## copper dialuminide (I4/mcm), substitutional-interstitial Ru-N pair (Ru on the Cu site), theta phase, supercell of 96 atoms when defect-free
RPBE on rescaled r2SCAN geometries results
remark: not checked against measurements; only an order of magnitude, with no vibrational entropy
log10 of the equilibrium pairing constant (the pairs' concentration over the product of the lone atoms', all per host atom, in dilute solution at 100 °C): 2.7
log10 of the equilibrium pairing constant (the pairs' concentration over the product of the lone atoms', all per host atom, in dilute solution at 400 °C): 2.2